crystal & case & functional & remark & monolayer height, measured from the uncoated surface's highest atom to the molecules' highest atom with H omitted [Å] \\
\hline
bare RuAl(110) surface & ordered monolayer of the sulfonic acid C8H18O3S (R-SO3H → RSO3* + ½ H2, R = octyl), coverage 3.99 molecules nm⁻², 1 per surface cell & rev-vdW-DF2 & this kind of calculation missed its lab check; r2SCAN+rVV10's magnetism here may be an artefact & 11.0 \\
unmodified ZrO2(001) in the monoclinic phase & ordered monolayer of the thiol C10H5F17S (R-SH → RS* + H*, R = 1H,1H,2H,2H-perfluorodecyl, H* on a surface anion), coverage 2.48 molecules nm⁻², 2 per surface cell & rev-vdW-DF2 & this kind of calculation missed its lab check; includes a rearrangement of the surface & 10.2 \\
bare NiAl(110) surface & ordered monolayer of the alkyne C20H38 (R-C≡CH → RCC* + ½ H2, R = octadecyl), coverage 4.33 molecules nm⁻², 1 per surface cell & rev-vdW-DF2 & this kind of calculation missed its lab check & 20.0 \\
bare GaN(10-10) surface & ordered monolayer of the thiol C6H6S (R-SH → RS* + H*, R = phenyl, H* on a surface anion), coverage 4.06 molecules nm⁻², 2 per surface cell & rev-vdW-DF2 & this kind of calculation missed its lab check & 5.6 \\
α-Al2O3(0001) hydroxylated to 15.3 bridge-bonded OH per nm² & ordered monolayer of the aminosilane C10H16F9NSi (O-H* + R-SiMe2(NMe2) → O-SiMe2R* + HNMe2, R = 1H,1H,2H,2H-perfluorohexyl), coverage 3.41 molecules nm⁻², 2 per surface cell & rev-vdW-DF2 & this kind of calculation missed its lab check & 10.4 \\
bare ZrN(100) surface & ordered monolayer of the carboxylic acid C7H6O2 (R-COOH → RCOO* + ½ H2, R = phenyl), coverage 4.77 molecules nm⁻², 2 per surface cell & rev-vdW-DF2 & this kind of calculation missed its lab check & 7.0 \\